- V3PN (Cmcm), (110) surface, 8.8 Å film: HSE06 computed Eg 0.00 eV [experimental value: bulk V3PN (filled Re3B type, Cmcm): band gap = 0 eV (a metal, no gap)]
- Cu₃Ag₂ (R3̄m): r2SCAN computed Eg 0.00 eV